Simulation summary

Crystal  Case  Theory  Remark  Core-level Hf 4f7/2 binding energy (from the vacuum level of the adsorbate-free surface, calibrated to one measured line) [eV]
HfO2(-111) (monoclinic, hydroxylated, 2.3 terminal OH nm⁻² + 2.3 bridging OH nm⁻²)  surface Hf atom (bonded to 6 O, and to O of the adsorbate; 1.5 Å below the adsorbate-free surface's top heavy atom) beside the adsorbed product of the step O-MoCl4* + H2O → O-MoCl3(OH)* + HCl (earlier: MoCl5 binds at O-H and loses Cl as HCl), surface coverage 0.76 nm⁻²  HSE06 ΔSCF on r2SCAN+rVV10 geometries  its lab check passed, but had no case like this; its calibration, in a metal, may not carry over; the product may have lower forms; less sure for a transition metal in a compound  21.64